A neutral strontium vacancy (V_Sr) in a sheet of SrO₄Cl₂ (28 atoms per supercell) was studied in r2SCAN meta-GGA, where its net spin moment of the cell equals 2 μB and its largest spin moment on one atom equals 0.084 μB.
Indium incorporated on the strontium sublattice (In_Sr) (12-fold site) in Ruddlesden–Popper Sr₃Ti₂O₇ (I4/mmm) (1 of 6 replaced) was studied in DFT (PBEsol) (remark: doubtful), where its net spin moment of the cell equals 0.375 μB and its largest spin moment on one atom equals 0.157 μB.
Within r2SCAN meta-GGA, Bi substituting for Te (next to 2 Cd and 2 Mg) in Mg3CdTe4 (P-4m2) (1 in 16) (remark: doubtful) is found to have a net spin moment of the cell of 0.333 μB and a largest spin moment on one atom of 0.112 μB.
Phosphorus incorporated on the sulfur sublattice (P_S) (site 1 of 2) in GaAlS₃ (R32) (1 of 24 replaced) was studied in revTPSS, where its net spin moment of the cell equals 1 μB and its largest spin moment on one atom equals 0.263 μB.
Within DFT (PBEsol), As substituting for Hg in Cu2HgSnS4 (I-42m) (1 in 4) (remark: doubtful) is found to have a net spin moment of the cell of 0.242 μB and a largest spin moment on one atom of 0.032 μB.
Within MS1, Pb substituting for Sb (8-fold site) in YbMnSb2 (P4/nmm) (1 in 16) (remark: doubtful; 4f moments left out) is found to have a net spin moment of the cell of 1.927 μB and a largest spin moment on one atom of 3.979 μB.
Indium incorporated on the zinc sublattice (In_Zn) in Cs₂MnZnF₆ (Fm-3m) (1 of 4 replaced) was studied in WC, where its net spin moment of the cell equals 19 μB and its largest spin moment on one atom equals 4.640 μB.
A neutral magnesium vacancy (V_Mg) in Ca₃MgO₄ (Pmmm) (32 atoms per supercell) was studied in r2SCAN meta-GGA, where its net spin moment of the cell equals 1.978 μB and its largest spin moment on one atom equals 0.296 μB.
Within DFT (PBEsol), zinc incorporated on the lithium sublattice (Zn_Li) in LiBaOH (P4/nmm) (1 of 8 replaced) (remark: doubtful: the moment doesn't fit the electron count, so bands are partly filled on this k-mesh) is found to have a net spin moment of the cell of 0.778 μB and a largest spin moment on one atom of 0.079 μB.
Within r2SCAN meta-GGA, cesium incorporated on the strontium sublattice (Cs_Sr) (6-fold site) in Sr₂RuAgO₆ (R3) (1 of 8 replaced) is found to have a net spin moment of the cell of 3 μB and a largest spin moment on one atom of 1.403 μB.
A neutral oxygen vacancy (V_O) (next to 1 Ta) in Ba₂LaCo₂TaO₈ (P4/mmm) (28 atoms per supercell) was studied in HSE06 hybrid DFT, where its net spin moment of the cell equals 9.809 μB and its largest spin moment on one atom equals 2.614 μB.
Within r2SCAN meta-GGA, phosphorus incorporated on the sulfur sublattice (P_S) (2-fold site) in PtGeS₂Se (C2/m) (x_P = 5%) is found to have a net spin moment of the cell of 1 μB and a largest spin moment on one atom of 0.450 μB.
Cadmium incorporated on the silicon sublattice (Cd_Si) in pyrochlore-type In₂Si₂O₇ (1 of 8 replaced) was studied in r2SCAN+rVV10, where its net spin moment of the cell equals 2 μB and its largest spin moment on one atom equals 0.217 μB.
Arsenic incorporated on the sulfur sublattice (As_S) in Mg₃S₂Se (Immm) (1 of 18 replaced) was studied in r2SCAN+D3(BJ)-ATM, where its net spin moment of the cell equals 1 μB and its largest spin moment on one atom equals 0.384 μB.
Iron incorporated on the titanium sublattice (Fe_Ti) in SrTiSi₂O₇ (Cmcm) (1 of 4 replaced) was studied in AK13, where its net spin moment of the cell equals 4.002 μB and its largest spin moment on one atom equals 3.198 μB.
A neutral rhodium-on-cobalt antisite (Rh_Co) in Ti₄RhCo (P4/mmm) (24 atoms per supercell) was studied in r2SCAN meta-GGA (remark: doubtful), where its net spin moment of the cell equals 1.639 μB and its largest spin moment on one atom equals 1.246 μB.